DFT results

BiSb2Se4 (Cmcm) by r²SCAN+rVV10 → 4p orbital population per Se atom (occupied states) 4.5, centre of gravity of the occupied Se 4p states with respect to the Fermi energy -3.58 eV